According to Slack's formula on r2SCAN's elastic constants, Ag2FeSnS4 (I-4) has a Slack-model lattice thermal conductivity κL at 300 K of 0.8 W/m-K.
At the Slack's formula on r2SCAN's elastic constants level, LiLaF4 (I41/a) shows a Slack-model lattice thermal conductivity κL at 300 K of 1.4 W/m-K.